Computed values

monoclinic W3Al2GeSi3 (C2), (021)-oriented surface
functional: DFT-r2SCAN
surface energy: 2.15 J/m²

CuAlTe2 (I-42d), Hg on Al's site
functional: a hydrogen-like model (on r2SCAN's band mass)
remark: a hydrogen-like estimate
defect's acceptor level, above the valence-band top: 0.06 eV
defect's deepest level, from the nearer band edge: 0.06 eV

As4S5 (P21/m), Ga on As's site
functional: the study of a defect (r2SCAN+rVV10, against HSE06's band edges)
defect's formation energy in mid-gap, under the growth that favours it: 1.08 eV

orthorhombic TiTa2C3 (Immm)
functional: DFT-PBEsol
density: 11.62 g/cm³
energy above competing phases: -3 meV/atom
states at Fermi level: 0.30 per eV per atom

cubic HoRh2 (Fd-3m), (331)-oriented surface
functional: DFT-r2SCAN
surface energy: 1.94 J/m²

orthorhombic LiSi2N3 (Cmc2_1), (110)-oriented surface
functional: r2SCAN+rVV10
semilocal electron affinity: 0.05 eV
semilocal ionisation energy: 5.76 eV

monoclinic FeAlTiO5 (C2/m), neutral vacancy on the O sublattice
functional: r2SCAN+U
change of the net moment by a vacancy: 0.00 μB

Pd2AgAu (R3m)
functional: DFT-r2SCAN
formation energy: -0.05 eV per atom